Simulation summary

r2SCAN gives GdGaO<sub>3</sub> [#221] a threshold energy for strong absorption (10 per micrometer) of 4.620 eV, an optical reflectance for 589 nm light of 14.76 %, a n(589 nm) of 2.248, an optical constant k at λ = 589 nm of 0.000, a n(193 nm) of 2.505 and an optical constant k at λ = 193 nm of 1.071. HSEsol gives InGa<sub>4</sub>AlP<sub>6</sub> [#25] a threshold energy for strong absorption (10 per micrometer) of 3.144 eV, an optical reflectance for 589 nm light of 28.05 %, a n(589 nm) of 3.252, an optical constant k at λ = 589 nm of 0.001, a n(193 nm) of 1.965 and an optical constant k at λ = 193 nm of 2.697. r2SCAN gives In<sub>2</sub>AlBN<sub>4</sub> [#38] a threshold energy for strong absorption (10 per micrometer) of 2.604 eV, an optical reflectance for 589 nm light of 21.70 %, a n(589 nm) of 2.716, an optical constant k at λ = 589 nm of 0.257, a n(193 nm) of 2.256 and an optical constant k at λ = 193 nm of 1.205. rev-vdW-DF2 predicts that CClN [#107] (2 GPa) has a threshold energy for strong absorption (10 per micrometer) of 6.068 eV, an optical reflectance for 589 nm light of 8.432 %, a n(589 nm) of 1.818, an optical constant k at λ = 589 nm of 0.000, a n(193 nm) of 3.325 and an optical constant k at λ = 193 nm of 1.569. HSE06 gives Cu<sub>2</sub>BiSbS<sub>2</sub>Cl<sub>4</sub> [#38] a threshold energy for strong absorption (10 per micrometer) of 2.372 eV, an optical reflectance for 589 nm light of 25.61 %, a n(589 nm) of 3.031, an optical constant k at λ = 589 nm of 0.224, a n(193 nm) of 2.488 and an optical constant k at λ = 193 nm of 2.064. DD-PBE0 predicts that Na<sub>2</sub>MnSnS<sub>4</sub> [#82] (fixed Na<sub>2</sub>MnSnSe<sub>4</sub> cell) (remark: doubtful: the result may have an error that comes from the set-up or the analysis) has a threshold energy for strong absorption (10 per micrometer) of 2.992 eV. LDA gives NaYSSe [#160] a threshold energy for strong absorption (10 per micrometer) of 2.771 eV, an optical reflectance for 589 nm light of 24.02 %, a n(589 nm) of 2.922, an optical constant k at λ = 589 nm of 0.000, a n(193 nm) of 2.046 and an optical constant k at λ = 193 nm of 2.073. PBEsol predicts that HgZn<sub>7</sub>S<sub>7</sub>Se [#156] has a threshold energy for strong absorption (10 per micrometer) of 2.934 eV, an optical reflectance for 589 nm light of 24.29 %, a n(589 nm) of 2.918, an optical constant k at λ = 589 nm of 0.252, a n(193 nm) of 2.209 and an optical constant k at λ = 193 nm of 2.186. rev-vdW-DF2 gives 4H-SnS2 [P63mc] (+1% uniaxial strain along [11-20]) a threshold energy for strong absorption (10 per micrometer) of 2.024 eV, an optical reflectance for 589 nm light of 32.85 %, a n(589 nm) of 3.595, an optical constant k at λ = 589 nm of 0.549, a n(193 nm) of 1.840 and an optical constant k at λ = 193 nm of 2.796. When unstrained SnS2 (P-3m1) is measured, the refractive index is 2.85 (in the basal plane). r2SCAN+rVV10 predicts that SiC<sub>2</sub>N<sub>4</sub> [#224] has a threshold energy for strong absorption (10 per micrometer) of 4.905 eV, an optical reflectance for 589 nm light of 6.699 %, a n(589 nm) of 1.698, an optical constant k at λ = 589 nm of 0.000, a n(193 nm) of 1.678 and an optical constant k at λ = 193 nm of 1.290. GW (G0W0 from r2SCAN) gives Sr<sub>3</sub>Ga<sub>3</sub>Si<sub>2</sub>SbO<sub>14</sub> [#150] (fixed Ba<sub>3</sub>Ga<sub>3</sub>Si<sub>2</sub>SbO<sub>14</sub> cell) a threshold energy for strong absorption (10 per micrometer) of 6.443 eV, an optical reflectance for 589 nm light of 6.390 %, a n(589 nm) of 1.677, an optical constant k at λ = 589 nm of 0.000, a n(193 nm) of 2.010 and an optical constant k at λ = 193 nm of 0.139. MS-B86bl predicts that MoO<sub>3</sub>-II (-0.5% isotropic strain within the (001) plane) has a threshold energy for strong absorption (10 per micrometer) of 3.235 eV, an optical reflectance for 589 nm light of 21.44 %, a n(589 nm) of 2.725, an optical constant k at λ = 589 nm of 0.000, a n(193 nm) of 1.558 and an optical constant k at λ = 193 nm of 1.177. Measurements on unstrained MoO3 (Pnma) find a refractive index of 2.3. PBEsol predicts that SrAsH [#160] (-0.75% isotropic strain within the (0001) plane) has a threshold energy for strong absorption (10 per micrometer) of 1.653 eV, an optical reflectance for 589 nm light of 33.59 %, a n(589 nm) of 3.474, an optical constant k at λ = 589 nm of 0.954, a n(193 nm) of 1.669 and an optical constant k at λ = 193 nm of 1.838. HSE06 predicts that Ge2Bi2S5 [P-3m1] (+2.4% biaxial strain in the (0001) plane) has a threshold energy for strong absorption (10 per micrometer) of 1.750 eV, an optical reflectance for 589 nm light of 49.20 %, a n(589 nm) of 5.455, an optical constant k at λ = 589 nm of 1.137, a n(193 nm) of 0.784 and an optical constant k at λ = 193 nm of 1.886. r2SCAN gives elpasolite K<sub>2</sub>LiAlH<sub>6</sub> a threshold energy for strong absorption (10 per micrometer) of 5.676 eV, an optical reflectance for 589 nm light of 9.184 %, a n(589 nm) of 1.870, an optical constant k at λ = 589 nm of 0.000, a n(193 nm) of 2.814 and an optical constant k at λ = 193 nm of 1.664. HSE06+D3(BJ) predicts that AuCl<sub>3</sub> [#14] has a threshold energy for strong absorption (10 per micrometer) of 2.817 eV, an optical reflectance for 589 nm light of 16.78 %, a n(589 nm) of 2.388, an optical constant k at λ = 589 nm of 0.000, a n(193 nm) of 0.911 and an optical constant k at λ = 193 nm of 0.225.